compound & space group & theory & remark & net magnetization [μB per atom] \\
\hline
Pt7Mg12Ca2 & P-6 & r2SCAN & - & 0.00 \\
ScYSrTe4 & Pnma & r2SCAN & - & 0.00 \\
Ag2RaGeS4 & I-42m & r2SCAN+rVV10 & - & 0.00 \\
NiSc32Sb31 & Im-3m & r2SCAN & - & 0.15 \\
Cs2SeS & Imm2 & r2SCAN+rVV10 & - & 0.00 \\
AlFeU & Amm2 & r2SCAN & the magnetic order is undecided & 0.33 \\
Cu7LiGe8O8N8 & Cm & r2SCANh & - & 0.00 \\
NiGa11Se30 & P1 & r2SCAN+rVV10 & - & 0.00 \\
Mg2Sn3O8 & P63mc & r2SCAN & - & 0.00 \\
C6H5O4N2F & P21/c & r2SCAN+rVV10 & - & 0.00 \\
As2Te2S & R-3m & LDA & - & 0.00 \\
UH3CPO5 & P-1 & r2SCAN+rVV10 & - & 0.00 \\